crystal & space group & case & functional & result \\
\hline
NiRuY2 & P4/mmm, #123 & Hf_Y, 1 in 16 & r2SCAN & N(E) within ~0.4 eV of E_F 0.465 states/eV per atom \\
half-Heusler TiIrAs & F-43m & - & HSE06 & computed direct band gap 1.586 eV; orientationally averaged effective hole mass (harmonic average) 0.417 m₀ \\
Sn2Ag2Ba3(010) slab & C2/m, #12 & 9.9 Å film & PBEsol & N(E) within ~0.2 eV of E_F 0.629 states/eV per atom \\
ordered CuTe0.5Se1.5 & Cc, #9 & - & PET-OMat-S (machine-learned potential) & lowest ω_opt(Γ) (< 0 if imaginary) 35.11 cm^-1 \\
MgCdHg2Se4 & P4mm & - & mBEEF & N(E) within ~0.4 eV of E_F 0.337 states/eV per atom \\
AlInPd2Ba & Cmme, #67 & - & r2SCAN & cell parameter a 6.547 angstrom; lattice constant b 6.551 angstrom; c-axis length 10.65 angstrom \\
HfTaCrN3 & C2/m & - & MACE-MPA-0 (machine-learned potential) & Debye temperature Θ_D from the average sound velocity 391.0 K \\
SrSi2-type BaSi2 & - & Ge_Si, 1 in 32 & PBEsol & energy of substitution -0.14 eV \\